{"formula": "AlGaN2(110) [wurtzite (10-10)] on zinc silicon nitride (100), lattice match 2", "xc": "r²SCAN+rVV10", "ideal work of separation [J m⁻²]": 4.56, "d_min (film–substrate) [angstrom]": 1.78, "interfacial dipole shift [eV]": -0.497}